MS1 predicts that Ag-site Co (Co_Ag) in beta-silver aluminate (sublattice concentration 1/8) (remark: doubtful: the moment doesn't fit the electron count, so bands are partly filled on this k-mesh) has a net magnetic moment of the simulation cell (spin only) of 2.985 Bohr magnetons and a maximum local spin moment of 2.683 Bohr magnetons.
PBEsol gives O-site F (F_O) (site 3 of 4) in Li2B4O7 (lithium tetraborate) (#110) (sublattice concentration 1/28) a net magnetic moment of the simulation cell (spin only) of 1 Bohr magnetons and a maximum local spin moment of 0.142 Bohr magnetons.
MS-PBEl gives Tl-site Cd (Cd_Tl) in KTlI2 (#166) (sublattice concentration 1/7) a net magnetic moment of the simulation cell (spin only) of 0.998 Bohr magnetons and a maximum local spin moment of 0.339 Bohr magnetons.
HISS predicts that C substituting for P (next to 1 Al and 3 Ga) in Ga2Al2NP3 (P3m1) (16.7% C) (remark: doubtful) has a net magnetic moment of the simulation cell (spin only) of 0.500 Bohr magnetons and a maximum local spin moment of 0.289 Bohr magnetons.
r2SCAN predicts that Zn-site Ga (Ga_Zn) in La2ZnCrO6 (#148) (sublattice concentration 1/4) has a net magnetic moment of the simulation cell (spin only) of 9 Bohr magnetons and a maximum local spin moment of 2.321 Bohr magnetons.
HLE16 gives neutral antisite Fe on the Al sublattice (Fe_Al) in FeAlF6 (#163) (simulation box of 48 atoms) a net magnetic moment of the simulation cell (spin only) of 35 Bohr magnetons and a maximum local spin moment of 4.214 Bohr magnetons.
r²SCAN0 predicts that W-site Sn (Sn_W) in WO3 (tungsten trioxide) (#221) (sublattice concentration 1/8) (remark: doubtful) has a net magnetic moment of the simulation cell (spin only) of 0.500 Bohr magnetons and a maximum local spin moment of 0.058 Bohr magnetons.
TM gives vanadium-site Er (Er_V) in scheelite lutetium orthovanadate (sublattice concentration 1/4) a net magnetic moment of the simulation cell (spin only) of 3.03 Bohr magnetons and a maximum local spin moment of 3.082 Bohr magnetons.